[PBE+D3] CdF2, nanosheet: min. optical phonon freq. at Γ (imag. as negative) = 232.6 cm⁻¹
[PBEsol] NaBiZr2O6 in R3, +2% biaxial strain in the (10-10) plane, other dimensions held: min. optical phonon freq. at Γ (imag. as negative) = 95.48 cm⁻¹, direction-averaged optical dielectric constant = 5.153, long-wavelength refractive index n∞ averaged over polarisation directions = 2.270
[GFN1-xTB (tight binding)] ω-Nb in No. 191: min. optical phonon freq. at Γ (imag. as negative) = -121.6 cm⁻¹
[PET-OMAD-S (machine-learned potential)] Pt3PdSi4 in Pm: min. optical phonon freq. at Γ (imag. as negative) = 34.37 cm⁻¹
[PBE] hcp Hf: min. optical phonon freq. at Γ (imag. as negative) = 83.16 cm⁻¹
[PBE] ScAlN2 in P3m1, at 16 GPa (remark: doubtful): min. optical phonon freq. at Γ (imag. as negative) = 107.8 cm⁻¹
[PBEsol] PbCsBr2I in No. 123: min. optical phonon freq. at Γ (imag. as negative) = -29.56 cm⁻¹
[PET-OMAD-S+D3(BJ) (machine-learned potential)] ordered In0.5Al0.5Sb in No. 156, +1% biaxial (0001) strain at constant perpendicular cell length: min. optical phonon freq. at Γ (imag. as negative) = 37.37 cm⁻¹
[PET-OMAD-S+D3(BJ) (machine-learned potential)] As4P3Cl3 in No. 7: min. optical phonon freq. at Γ (imag. as negative) = 20.04 cm⁻¹
[SevenNet-l3i5 (machine-learned potential)] Ta3HfO8 in No. 71: min. optical phonon freq. at Γ (imag. as negative) = 60.61 cm⁻¹
[SevenNet-l3i5 (machine-learned potential)] Ta8C5 in No. 166: min. optical phonon freq. at Γ (imag. as negative) = 104.3 cm⁻¹
[LDA] SnPdLa in No. 216: min. optical phonon freq. at Γ (imag. as negative) = 102.8 cm⁻¹
[r2SCAN] ordered Ba0.5Ca0.5SnO3 in No. 38: min. optical phonon freq. at Γ (imag. as negative) = -78.26 cm⁻¹, direction-averaged optical dielectric constant = 4.044, long-wavelength refractive index n∞ averaged over polarisation directions = 2.011
[PBEsol] Al3PBiSb in No. 156: min. optical phonon freq. at Γ (imag. as negative) = 36.76 cm⁻¹
[PET-OMAD-S+D3(BJ) (machine-learned potential)] ZnGeN2 in No. 160, at 6 GPa: min. optical phonon freq. at Γ (imag. as negative) = 113.1 cm⁻¹
[PBE] ZnCd5S5Se in No. 156, at 1.5 GPa: min. optical phonon freq. at Γ (imag. as negative) = 24.67 cm⁻¹